First-principles data

According to r2SCAN+rVV10, Bi₄O₃Sr₁₀ (103) (I4/mmm) (SrO-terminated, with Sr beneath) has a workfunction of 2.68 eV.

According to DFT (r2SCAN), Cu₁₃Ge₃MoS₁₆ (111) (P4̄3n) (Cu₁₃Ge₃-terminated, with 16 S beneath) has a workfunction of 4.71 eV.

At the DFT (r2SCAN) level, the hafnium-carbon pair (Hf_Ga–C_O) in beta-gallium(III) oxide (remark: the host may rearrange around C_O–Hf_Ga(+2)) shows a pairing energy (C_O• + Hf_Ga• → (C_O–Hf_Ga)••, positive if bound) of -0.49 eV.

At the r2SCAN+rVV10 with HSE06 band edges level, Si on N's site in C2H9BKN (P21/c) (in equilibrium with the phases into which the crystal would decompose) shows an E_form (EF at midgap) of 1.17 eV.

At the r2SCAN+rVV10 with HSE06 band edges level, an aluminum atom occupying a germanium lattice site (Al_Ge) in GeInLaS₄ (P2₁) (Δμ at the growth limit of lowest defect ΔHf) shows an E_form (EF at midgap) of 0.10 eV.

According to hybrid DFT (HSE06), K₂O₈RbTbV₂ (011̄2) (P3̄m1) (O-terminated, with KO beneath, from the bulk band edges) (remark: 4f levels left out) has an electron affinity χ of 2.49 eV.

At the DFT (r2SCAN) level, CO₈Rb₃V (010) (Cm) (Rb-terminated, with O beneath) shows an azimuthally averaged tensile surface stress of 0.3 N/m.

At the r2SCAN+rVV10 with HSE06 band edges level, S vacancy in Ba2TiS4 (Pnma) (site 8d at 0.17 0.51 0.65) (remark: further charges may be stable; From another starting structure this defect rearranged the whole cell, so a lower form exists, its energies are upper limits, and its levels may be wrong) shows an unpaired-electron count n_unp at a net charge of +2 of 0.00, an unpaired-electron count n_unp at a net charge of +1 of 1 and an unpaired-electron count n_unp at a net charge of 0 of 0.00.

At the DFT (r2SCAN) level, the (100) surface of GdTa3O9 (C2/m) (ending in 2 Ta over O) shows a surface relaxation Δz of the outer Ta atoms (relative to the slab center, outward positive) of -0.20 Å.

According to r2SCAN with HSE06 band edges, a magnesium atom occupying a copper lattice site (Mg_Cu) in CuSScSe₂Sr (Cmcm) (Δμ at the growth limit of lowest defect ΔHf) (remark: further charges may be stable) has an E_form (EF at midgap) of 0.76 eV.

At the r2SCAN with HSE06 band edges level, a nitrogen atom occupying a sulfur lattice site (N_S) in CdCuGaS₃ (Cm) (Wyck. 2a, frac. coords. 0.15 0 0.87, most defect-favoring growth limit) (remark: further charges may be stable) shows an E_form at the VBM (q = 0) of 2.35 eV and an E_form at the VBM (q = -1) of 2.52 eV.

According to DD-RSH-CAM, hydrogen in an interstitial position (Hᵢ) in PSY (Pnma) has a (0/+1) donor level above the valence band of 0.85 eV and a (0/+1) donor level below the conduction band of 0.01 eV.

According to DFT (r2SCAN), BaFS (112̄) (C2/m) (F-terminated, with BaS beneath, from the bulk band edges) has a valence band maximum below the vacuum level of 4.37 eV.

At the DFT (r2SCAN) level, AlMgY (112̄1) (P6̄2m) (MgAl-terminated, with Y beneath) shows a workfunction of 3.75 eV.

At the r2SCAN+rVV10 with HSE06 band edges level, P on S's site in CsCuS4 (P212121) (site 4a at 0.15 0.36 0.85) shows a zero-phonon line for hole capture in charge state -1 of 1.53 eV, a Franck–Condon relaxation energy on hole trapping by the -1 charge state of 0.31 eV, a mean phonon energy Eph for capture of a hole by the -1 charge state of 28 meV, a lower bound to the Huang-Rhys S factor for hole capture at a centre in charge state -1 of 11.2, a classical barrier for nonradiative hole capture in charge state -1 of 1.20 eV and a PL band maximum ħω_max for radiative capture of a VBM hole in charge state -1 of 1.22 eV.

At the hybrid DFT (HSE06) level, a zirconium atom occupying a scandium lattice site (Zr_Sc) in C-type scandia (remark: shallow levels aren't counted) shows a highest stable charge state of 1 e and a lowest stable charge state q_min of -1 e.